Calculated properties

Task: estimate the r2SCAN on HSE06 geometries result for Nb_Sn-Zn_Sn in rutile SnO2 (No. 136) (charge +1, spin 1, about C1 symmetry, nucleus: Nb with 6 O at 1.83 to 2.10 Å, part of the defect, 4.89 Å from the atom with the most spin).
Answer: integrated spin magnetization in the atom's Voronoi volume -0.003 electrons

Task: estimate the binary-encounter-Bethe (BEB) theory on G0W0 levels//ωB97X-D3(BJ) result for gaseous AlH3(SMe2) (name: (dimethyl sulfide)trihydridoaluminium) (remark: not checked against measurements).
Answer: total cross section for ionization by electron impact at 12 eV 0.864 Å², total cross section for ionization by electron impact at 15 eV 2.73 Å², total cross section for ionization by electron impact at 20 eV 6.34 Å², total cross section for ionization by electron impact at 30 eV 11.1 Å², total cross section for ionization by electron impact at 50 eV 14.2 Å² and total cross section for ionization by electron impact at 70 eV 14.5 Å²

Task: estimate the harmonic transition-state theory on rev-vdW-DF2 result for CNH2* → CNH* + H* on Al/Cu-terminated θ-CuAl2(101) (remark: this method missed its lab check on barriers).
Answer: base-10 logarithm of the forward reaction rate constant in s⁻¹ at 200 °C 4.8, base-10 logarithm of the forward reaction rate constant in s⁻¹ at 300 °C 6.3, base-10 logarithm of the forward reaction rate constant in s⁻¹ at 400 °C 7.4 and lg(k_rev/s⁻¹) at 300 °C, site-normalised, unit coverages 3.8

Task: estimate the r2SCAN meta-GGA result for an O atom (bonded to 1 In, 1 Ga and 1 Zn; 2.65 Å from the defect) at interstitial H (charge +1; as a hydroxyl; nearest metals Ga at 2.5 Å, Zn at 2.6 Å, In at 3.0 Å, Zn at 3.0 Å and Zn at 3.1 Å) in amorphous In-Ga-Zn oxide (In:Ga:Zn = 1:3:6) (remark: such values missed their lab check; a learned potential made the glass).
Answer: ¹⁷O quadrupole coupling constant (C_Q) 4.49 MHz and EFG asymmetry parameter η 0.35

Q: What does RPBE on rescaled rev-vdW-DF2 geometries give for In-substituted ScSi(010) (Sc-terminated, one Sc → In, site depth 2.6 Å) (c < a < b setting) (remark: the same calculation in rev-vdW-DF2 missed its lab check on pure metals; run without spin, though it may be magnetic)?
A: The In-on-Sc defect formation energy E_f (chemical potentials: gas-phase InH3 − 3/2 H2 for In, elemental solid for Sc) is 1.06 eV and the seg. energy (ref. like site at depth 4.8 Å, negative favors this site) is -0.01 eV.

Task: estimate the B3LYP-D4/C-PCM result for the intermediate in the aqueous oxidation of the Si-C bond of Si(OH)2F-CH2SiH3 (a cluster model of SiC or SiCO) by H2SO5 (3 further explicit waters, etchant at 1 mol/L, its parts already together, multistep oxidation; at this point: adduct).
Answer: Si-C bond distance (bond to the leaving group) 1.872 angstrom

Task: estimate the r2SCAN meta-GGA result for a free-standing (100) nanofilm (thickness 1.07 nm) of Cu (No. 225) (6 atomic layers thick, top surface covered by an ordered nitrogen overlayer at 7.8 atoms nm⁻²) (remark: the adsorbed layer is unstable against desorbing as molecules).
Answer: Fermi-level DOS normalized per conductor atom 0.259 states/(eV atom)

Q: What does ωB97X-D3(BJ) give for the TS for the abstraction BBr3 + GeH3 → BBr2 + GeH3Br in the gas phase (via the spin-doublet route)?
A: The imaginary-mode wavenumber (magnitude) is 112 cm-1, the length of the extra boron-germanium bond connecting the two reaction partners is 2.75 angstrom, the Mayer bond order of the additional B–Ge bond between the two reactants is 0.23, the sum of Hirshfeld atomic charges Σq over the fragment from reactant 1 is -0.18 e and the α minus β electron population on the first reactant's atoms is 0.85.